free-standing ZrO2 slab (parent phase: polar orthorhombic Pca21, orientation: (001), cation layers: 6), polar axis along c, 1×2 cell, OH⁻ added to the positive face and H⁺ to the negative face, 2 of each per 53 Å² cell by LDA on r2SCAN+rVV10 geometries (remark: not checked against measurements; rough, as the bare film leaves this phase) => H2O uptake energy of the bare film, normalised to the number of charge pairs placed on its faces (negative if favourable) -1.630 eV